{"compound": "amorphous SiO2 with 4.1 OH per nm²", "system": "RuO4 adsorbed on a full inhibitor layer of pivalic acid (bound by tBuCOOH + OH* → C5H9O2* + H2O; 2.8 per nm²), less one molecule per cell,, 1.45 nm² cell, gas at 10 Pa", "method": "transition-state theory on rev-vdW-DF2//r2SCAN+rVV10", "remark": "not checked against measurements; one patch of a glass that a learned potential made; the slab has a lower form; with estimated vibrations", "log10(equilibrium coverage) of the molecularly adsorbed species at 250 °C, as a fraction of sites and with reactions neglected": -7.8}